Calculated properties

P-for-Si substitution on the amorphous side of the Ti0.50(Si,Ge)0.50/Si0.5Ge0.5 junction (sample 17, site 3, local environment: 3 Ti, 1 Ge, 2 Si) by r2SCAN (VASP, unrelaxed) → bulk-to-site segregation energy -0.816 eV, change in electron Schottky barrier height -0.0671 eV
C-for-Si substitution at plane 4, site 1 (4-fold coordinated by Si) in a-Ti0.50Si0.50-on-Si contact sample 11 by PET-MAD (a learned potential, unrelaxed) → bulk-to-site segregation energy -0.141 eV
In for Si in plane 2 (site 2, with 4 Si as neighbours) at a contact of amorphous Ti0.50Si0.50 on Si, sample 4 by r2SCAN (VASP, relaxed, spin orbit: False) → bulk-to-site segregation energy -1.10 eV, change in electron Schottky barrier height 0.225 eV, extra volume due to the impurity atom 5.70 Å3
Sn-for-Si substitution at plane 5, site 1 (4-fold coordinated by Si) in a-Ti0.50Si0.50-on-Si contact sample 1 by r2SCAN (VASP, relaxed) → bulk-to-site segregation energy 0.0446 eV, change in electron Schottky barrier height 0.00154 eV, extra volume due to the impurity atom 7.39 Å3
Ga for Si in plane 3 (site 1, with 4 Si as neighbours) at a contact of amorphous Ti0.50Si0.50 on Si, sample 2 by PET-MAD (a learned potential, unrelaxed) → bulk-to-site segregation energy -0.446 eV
Se for Si in the film (site 2, with 5 Ti, 2 Ge and 1 Si as neighbours) at a contact of amorphous Ti0.50(Si,Ge)0.50 on Si0.5Ge0.5, sample 22 by r2SCAN (VASP, relaxed) → bulk-to-site segregation energy -2.50 eV, change in electron Schottky barrier height 0.0833 eV, extra volume due to the impurity atom -0.514 Å3
S for Si in the film (site 18, with 7 Ti and 2 Ge as neighbours) at a contact of amorphous Ti0.50(Si,Ge)0.50 on Si0.5Ge0.5, wide sample 4 by PET-MAD (a learned potential, unrelaxed) → bulk-to-site segregation energy -1.65 eV
As for Si in plane 2 (site 4, with 1 Ti and 4 Si as neighbours) at a contact of amorphous Ti0.50Si0.50 on Si, sample 15 by r2SCAN (VASP, relaxed) → bulk-to-site segregation energy -0.453 eV, change in electron Schottky barrier height -0.239 eV, extra volume due to the impurity atom 3.68 Å3
B for Si in plane 1 (site 1, with 1 Ti and 4 Si as neighbours) at a contact of amorphous Ti0.50Si0.50 on Si, sample 10 by r2SCAN (our DFT code, on VASP's structure) → bulk-to-site segregation energy -0.564 eV, change in electron Schottky barrier height 0.154 eV
Sn-doped a-Zr0.50Si0.50/Si contact sample 2 (dopant on Si site 2, layer 2, coordination: 1 Zr + 4 Si) by r2SCAN (VASP, relaxed) → bulk-to-site segregation energy -0.443 eV, change in electron Schottky barrier height -0.0116 eV, extra volume due to the impurity atom 8.82 Å3
Se for Si in the film (site 10, with 4 Ti and 2 Si as neighbours) at a contact of amorphous Ti0.50Si0.50 on Si, wide sample 5 by PET-MAD (a learned potential, unrelaxed) → bulk-to-site segregation energy -1.90 eV
B-for-Si substitution at plane 1, site 1 (4-fold coordinated by Si) in a-Hf0.50Si0.50-on-Si contact sample 1 by PET-MAD (a learned potential, unrelaxed) → bulk-to-site segregation energy -0.166 eV
Ga-doped a-Ti0.33(Si,Ge)0.67/Si0.5Ge0.5 contact stack (sample 3, dopant substituted for Ge at site 5 of the amorphous film, local environment of 3 Ti and 2 Si) by PET-MAD (a learned potential, unrelaxed) → bulk-to-site segregation energy -0.0428 eV
substitutional indium on silicon site 2 of atomic plane 1, surrounded by 1 Ti, 1 Ge and 3 Si, in wide sample 9 of an amorphous Ti0.50(Si,Ge)0.50 contact to Si0.5Ge0.5 by r2SCAN (our DFT code, unrelaxed) → bulk-to-site segregation energy -0.684 eV, change in electron Schottky barrier height 0.058 eV
sample 12 of Si0.5Ge0.5 contacted by amorphous Ti0.50(Si,Ge)0.50 with the Si atom at site 2 of plane 2 (adjacent to 2 Ge and 2 Si) replaced by As by HSE06 with spin–orbit coupling → bulk-to-site segregation energy -0.821 eV, change in electron Schottky barrier height -0.661 eV
substitutional Sn on Si site 4 (4 Si neighbours) in plane 5 of the a-Ti0.50(Si,Ge)0.50/Si0.5Ge0.5 interface (wide sample 5) by PET-MAD (a learned potential, unrelaxed) → bulk-to-site segregation energy -0.0772 eV
Se-for-Si substitution at plane 3, site 1 (4-fold coordinated by Si) in a-Ni0.50Si0.50-on-Si contact sample 3 by PET-MAD (a learned potential, unrelaxed) → bulk-to-site segregation energy -0.4 eV
S-doped a-Ti0.50Si0.50/Si contact sample 11 (dopant on Si site 3, layer 1, coordination: 6 Ti + 2 Si) by r2SCAN (VASP, relaxed) → bulk-to-site segregation energy -2.81 eV, change in electron Schottky barrier height 0.118 eV, extra volume due to the impurity atom 4.43 Å3